First-principles data

Task: estimate the r²SCAN result for Na2HfTeO6 (space group R-3).
Answer: volume 11.9 Å³ per atom

Q: What does GGA-PBEsol give for Ni₃In (space group P6₃/mmc) (-0.8% [11̄00] uniaxial strain)?
A: The net magnetic moment is 0.12 μB per atom.

Task: estimate the r²SCAN result for Al4NP2Sb (space group P3m1).
Answer: volume 19.7 Å³ per atom

Q: What does HSE06+BSE give for B3 beryllium monosulfide (-1% [001] uniaxial strain) (remark: doubtful: the k-points may have missed a band edge, or a crossing of bands)?
A: The binding energy of the lowest direct exciton is 0.406 eV.

Task: estimate the HSE result for ScNbO4 (space group F-43m).
Answer: mean electron effective mass 0.98 electron masses

Q: What does GGA-PBEsol give for Ni₃Au₃Ag₂ (space group Fmm2)?
A: The volume is 14.5 Å³ per atom.

Task: estimate the r²SCAN result for LaIn₂O₄I (space group P4/mmm).
Answer: mean electron effective mass 0.14 electron masses

Q: What does r²SCAN give for Mn₂CoZn (space group P4mm) (at p = 2.5 GPa)?
A: The lattice constant a is 2.980 Å, the lattice constant c is 5.895 Å, the density is 7.427 g/cm³, the mean distance to the nearest neighbour is 2.511 Å, the shortest distance from Co to its first shell of neighbours is 2.448 Å and the longest distance from Co to its first shell of neighbours is 2.980 Å.

Task: estimate the r²SCAN result for Nb2S5 (space group C2/m).
Answer: volume 30.0 Å³ per atom

Q: What does revTPSS give for CoIrPt₈ (space group P4/m)?
A: The density of states within about 0.4 eV of the Fermi level is 1.244 states/eV per atom, the spin polarisation near the Fermi level is -8.75 % and the largest spin moment on one atom is 2.114 μB.

Q: What does LAK give for BeH2 (space group I-42d) (remark: doubtful: it includes the strain energy of another functional's geometry)?
A: The formation energy is -0.10 eV per atom.
Experimentally, BeH2 (phase not stated) has a formation enthalpy of -4.6 kcal/mol (298.15 K).

Q: What does AM05 give for Ca₂Pt₂Cd (space group Immm)?
A: The density of states within about 0.2 eV of the Fermi level is 0.417 states/eV per atom.

Q: What does HSE give for Au₄Ag (space group I4/mmm)?
A: The density of states within about 0.2 eV of the Fermi level is 0.245 states/eV per atom.

Q: What does GGA-PBEsol give for Cu₂HgGeSe₂Te₂ (space group Fmm2) (remark: without LO-TO splitting)?
A: The highest zone-center phonon frequency is 238 cm⁻¹.

Task: estimate the PET-MAD-S 1.6 (machine-learned potential) result for Ag₄AuSn (space group C2).
Answer: lowest optical phonon at the zone centre (negative if imaginary) 55.89 cm⁻¹

Q: What does HLE16 give for Rb₃YBr₆ (space group R3̄)?
A: The mean electronic relative permittivity is 2.257, the long-wavelength refractive index (mean over directions) is 1.502 and the birefringence (extraordinary less ordinary index) is 0.011.

Task: estimate the RPA@r2SCAN result for GaB₃P₄ (space group Cm).
Answer: energy of mixing from BP and GaP in the P63mc structure 207.8 meV/atom

Task: estimate the r²SCAN result for Ti₂O (dititanium monoxide) (space group Pnnm).
Answer: volume 12.0 Å³ per atom

Q: What does HSE give for AgGa₇ (space group Fm3̄m)?
A: The bulk modulus is 59 GPa.

Task: estimate the LDA result for Fe₂PtPd (space group P4/mmm).
Answer: formation energy -0.07 eV per atom

Task: estimate the HSE result for Y₂PdCuAl₄ (space group Amm2).
Answer: volume 18.5 Å³ per atom

Task: estimate the rMS-RPBEl result for CaTi₂Ir₂ (space group I4/mmm) (at p = 5 GPa).
Answer: density of states within about 0.2 eV of the Fermi level 0.772 states/eV per atom

Q: What does GGA-PBEsol give for In₅GaP₄Sb₂ (space group C222)?
A: The lowest optical phonon at the zone centre (negative if imaginary) is 42.45 cm⁻¹.

Task: estimate the r²SCAN result for Y₂AlN₃ (space group Immm) ((010) in-plane biaxial strain of +0.8%).
Answer: lowest optical phonon at the zone centre (negative if imaginary) -291.9 cm⁻¹, mean electronic relative permittivity 7.690 and long-wavelength refractive index (mean over directions) 2.773